Calculated properties

BHCl adsorbed on the Co(0001) surface by rev-vdW-DF2 => d<sub>min</sub>(B–Co), adsorbate B to surface Co 1.92 Å, d<sub>min</sub>(H–Co), adsorbate H to surface Co 1.56 Å, r(B–H) within the adsorbate 1.41 Å, r(B–Cl) within the adsorbate 1.76 Å